Simulation summary

compound  symmetry  case  method  result
InGaN<sub>2</sub>  I-42d, tetragonal  -  DFT-HSE06  HSE06 density-of-states hole mass m<sub>dh</sub> 1.46 m_0; hole Fermi surface complexity factor (HSE06) 1.9; m<sub>h</sub>* in the lightest direction (HSE06) 0.84 m_0; HSE06 hole effective mass along the heaviest direction 1.01 m_0; minimum vertical separation between the two highest valence bands near the VBM (HSE06) 0.01 eV; assured HSE06 complexity factor for holes 1.9
CdBeSe<sub>2</sub>  I-42d, tetragonal  -  Boltzmann equation in r²SCAN  coherence fraction κ<sub>C</sub>/(κ<sub>P</sub> + κ<sub>C</sub>) at room temperature from r2SCAN BTE calculations 1.55 %; ratio of κ<sub>L</sub> in the most conductive direction to that in the least conductive at room temperature (Boltzmann transport, r²SCAN) 1.21; minimum over directions of the lattice thermal conductivity κ<sub>l</sub> at room temperature from r2SCAN Boltzmann transport 6.29 W m-1 K-1; mean relative spectral width of the phonon modes at room temperature from Boltzmann transport theory at the r²SCAN level 0.92 %; average κ<sub>L</sub> at room temperature (BTE, r2SCAN) 7.18 W m-1 K-1
Ag<sub>2</sub>HgSnSe<sub>2</sub>S<sub>2</sub>  C2, monoclinic  -  r²SCAN+rVV10  net magnetic moment μ 0.00 Bohr magnetons per atom
double perovskite Ba<sub>2</sub>MnReO<sub>6</sub>  -  -  r²SCAN, at 300 K with vibrations  V(300 K) from r2SCAN with phonon contributions 13.77 Å³/atom
D019 MoIr<sub>3</sub>  -  -  DFT-r2SCAN  net magnetic moment μ 0.00 Bohr magnetons per atom
trigonal KNaTeO3  P-3  -  DFT-HSE06  calculated band-gap energy 4.70 eV
HgGa<sub>4</sub>As<sub>4</sub>S  R3m, rhombohedral  -  DFT-HSE06  calculated band-gap energy 1.16 eV
Ti<sub>5</sub>Mn<sub>7</sub>  P-3m1, trigonal  no spin  DFT-r2SCAN  heat of formation 0.02 eV/atom